Compound	Space group	Theory	Remark	Result
CI₄	I-42m	DD-r2SCANH+SOC	-	strong optical absorption onset E_onset at 10 μm⁻¹ 3.708 eV; reflectance (589 nm) 13.19 %; n at 589 nm 2.141; optical extinction coefficient at a wavelength of 589 nm 0.000; n at 193 nm 2.429; optical extinction coefficient at a wavelength of 193 nm 0.947
Cd3Hg2S4Se	I-4m2	LDA	doubtful: it includes the strain energy of another functional's geometry	enthalpy of formation -0.46 eV/atom